formula	symmetry	case	method	remark	ΔE_sub [eV]
FePtCu2	I-4m2	Pd substituting for Pt, 1 in 8	MACE-MPA-0 (machine-learned potential)	-	0.4
CaRu6P4	No. 187	O_P (9-fold site), 1-in-12 replacement	r2SCAN+rVV10	-	4.2
delta-tungsten mononitride	No. 187	Co_W, 1-in-18 replacement	r2SCAN	-	-1.1
Hg2SeTe	No. 156	P_Te (site 1 of 3), 1-in-9 replacement	PBEsol	-	0.7
Mg2SiTe4	No. 121	As_Te, 1-in-20 replacement	r2SCAN	-	1.2
AISe (AgInSe2)	No. 166	Sr_In, 1-in-7 replacement	r2SCAN	-	-2.6
rocksalt titanium(IV) carbide	No. 225	Cl_C, 1-in-27 replacement	r2SCAN+D3(BJ)-ATM	doubtful	0.4
rhombohedral barium bismuth oxide	-	Li_Bi (site 1 of 2), 1-in-6 replacement	PBEsol	-	0.2
Sc2Ir2O7	No. 227	Cr_Ir, 1-in-8 replacement	PBEsol	doubtful	-3.3
La5Rh2Ge	No. 69	Ga_Ge, 1-in-4 replacement	r2SCAN+SOC	doubtful: it includes the strain energy of another functional's geometry	0.8
W2Rh9Ga	P4/mmm	Si substituting for Ga, 1 in 4	HSE06	doubtful: it includes the strain energy of another functional's geometry	-0.2
IrZn15	No. 187	Ag_Zn (site 1 of 5), 1-in-45 replacement	SOGGA11	doubtful: it includes the strain energy of another functional's geometry	-0.2
monoclinic diarsenic triselenide	No. 14	Si_As (site 2 of 2), 1-in-16 replacement	r2SCAN+rVV10	-	0.5
Ba2Ru7O18	P-1	Sn substituting for Ru (site 4 of 4), 1 in 7	r2SCAN	doubtful	-1.6
Ru5PdGa6	No. 12	Zn_Ga (next to 6 Ga, 1 Pd and 7 Ru), 1-in-12 replacement	HSE06	-	1.0
stannite Cu2ZnSiTe4	I-42m	Co substituting for Zn, 1 in 4	HSE06	doubtful: it includes the strain energy of another functional's geometry	0.3
RbCN5O2	No. 1	Si_N (site 4 of 5), 1-in-20 replacement	LDA	doubtful: it includes the strain energy of another functional's geometry	-1.4
Al2AsSb	No. 6	In_Al (site 1 of 6), 1-in-12 replacement	PBEsol	-	0.4
Cu3Al	Pm-3n	Pb substituting for Al, 1 in 8	OFR2	doubtful: it includes the strain energy of another functional's geometry	1.5
LiNbO3-type zinc metagermanate	No. 161	Re_Ge, 1-in-8 replacement	PBEsol	-	1.9
Mo2Re2S5Te3	No. 6	As_S (site 4 of 5), 1-in-10 replacement	r2SCAN	doubtful: it includes the strain energy of another functional's geometry	0.5
rock-salt SnTe	Fm-3m	Cr substituting for Sn, 1 in 16	SCAN	doubtful: it includes the strain energy of another functional's geometry	0.2
In3GaP4	No. 115	B_Ga, 1-in-4 replacement	r2SCAN	-	2.0
chalcopyrite zinc germanium diphosphide	-	Mo_Zn, 1-in-8 replacement	r2SCAN	-	1.8